Ge3Si2 [R3m]; SevenNet-l3i5 (machine-learned potential); cell volume per atom 22 A^3/atom
CuCo2O2S2 [Imma], +0.5% uniaxial strain along [001]; SevenNet-0 (machine-learned potential) (remark: doubtful: it relaxed to a cell whose proportions differ from the given one's by over 8%); cell volume per atom 11 A^3/atom
Co1 F6 Li3 [R-3]; GGA-PBE; cell volume per atom 10 A^3/atom
Al2 Cu1 Pt1 [P2/m], +1.5% isotropic strain within the (001) plane; EAM (force field) (remark: doubtful: it relaxed to a cell whose proportions differ from the given one's by over 8%); cell volume per atom 15 A^3/atom